Computed values

Task: estimate the r2SCAN+rVV10 result for a freestanding HfO2 membrane with (010) faces and 6 cation layers, derived from the polar oIII polymorph (Pca2_1) (polar axis c, 2×1 cell, bare, doped with 2 Gd for Hf and 1 O vacancy per 53 Å² cell, dopants in the outermost cation layer at the face with the higher vacuum level before doping) (remark: this method missed its lab check; includes the doped film's leaving its phase with the dopants in the middle).
Answer: dopant segregation energy relative to the middle of the slab (negative = favorable) 0.164 eV per Gd